crystal	symmetry	method	result
Mn2Co4Zn3	P-3m1	r2SCAN meta-GGA	first-neighbor distance r(Co–Co) 2.43 Å; shortest Co–Zn distance 2.44 Å; shortest Mn–Co distance 2.44 Å
Ba₃Ga₂Ge₃	No. 63	r2SCAN meta-GGA	reflectance (λ = 450 nm) 51 %; reflectance (λ = 550 nm) 48 %; reflectance (λ = 633 nm) 46 %; reflectance (λ = 650 nm) 45 %
Ca₃PdPt₆B₂	No. 166	r2SCAN meta-GGA	interband imaginary permittivity ε″ at 0.5 eV 44; interband imaginary permittivity ε″ at 0.75 eV 44; interband imaginary permittivity ε″ at 1 eV 45; interband imaginary permittivity ε″ at 1.25 eV 41; interband imaginary permittivity ε″ at 1.5 eV 35; interband imaginary permittivity ε″ at 2 eV 16
V₂CoSi	No. 40	r2SCAN meta-GGA	density of electronic states at ε_F 0.72 per eV per atom
BaIr₄In₂Sn₄	No. 121	r2SCAN meta-GGA	G 71.7 GPa; elastic modulus 180 GPa; Poisson's ratio (μ) 0.25; crystallographic density D_x 10.9 g/cm^3; bulk modulus 121 GPa; universal anisotropy index A^U 0.19
ScRhPtAl	No. 216	r2SCAN meta-GGA	average atomic basin volume of scandium from Bader analysis 9.2 Å³; average atomic basin volume of rhodium from Bader analysis 20.7 Å³; average atomic basin volume of platinum from Bader analysis 24.7 Å³; average atomic basin volume of aluminum from Bader analysis 6.9 Å³
C₁₁H₂₀AuClN₄O	No. 2	HSE06 hybrid DFT	theoretical band gap 3.95 eV
Sr16V12O39	P1	r2SCAN+U	C24 1.7 GPa; C25 0.0 GPa; C26 0.1 GPa; C34 0.1 GPa; C35 0.0 GPa; C36 0.1 GPa
ordered Cs₀.₈Rb₀.₂Br	No. 71	r2SCAN+rVV10 shifted to the HSE06 gap	zero-frequency electronic refractive index 1.62; optical dielectric constant 2.61; 589 nm refractive index 1.64; Δn(λ → ∞) 0.001; refractive-index anisotropy at 589 nm 0.001; Abbe number (ν_d) 38
NdHoCl₃	No. 12	r2SCAN+rVV10	ΔH_f -2.23 eV per atom
YSc₃Cu₄	No. 123	r2SCAN meta-GGA	average atomic basin volume of yttrium from Bader analysis 15.8 Å³; average atomic basin volume of scandium from Bader analysis 11.9 Å³; average atomic basin volume of copper from Bader analysis 22.9 Å³
Ni₃PS	No. 11	r2SCAN meta-GGA	average atomic basin volume of nickel from Bader analysis 11.1 Å³; average atomic basin volume of phosphorus from Bader analysis 15.1 Å³; average atomic basin volume of sulfur from Bader analysis 20.0 Å³
C₁₀H₁₀Br₄Cl₂N₂O₂U	No. 2	r2SCAN+rVV10	energy above the convex hull 193 meV atom⁻¹; cohesive energy E_c 4.73 eV per atom; crystallographic density D_x 2.91 g/cm^3; formation energy E_f calculated with spin–orbit coupling (SOC) -0.528 eV per atom
Dy₂AuAl₆Si₄	No. 166	r2SCAN meta-GGA	lightness (L*) 76; a* (CIELAB colour) 2; CIELAB b* 2; chroma in the CIE L*a*b* colour space 3
CaBi₂Cu₂O₄Te₂	No. 139	r2SCAN+rVV10	average atomic basin volume of calcium from Bader analysis 11.2 Å³; average atomic basin volume of bismuth from Bader analysis 22.3 Å³; average atomic basin volume of copper from Bader analysis 13.7 Å³; average atomic basin volume of oxygen from Bader analysis 14.2 Å³; average atomic basin volume of tellurium from Bader analysis 33.5 Å³
IrH₇F₁₂	No. 12	HSE06 hybrid DFT	theoretical smallest valence-to-conduction band separation at the same k-point 2.04 eV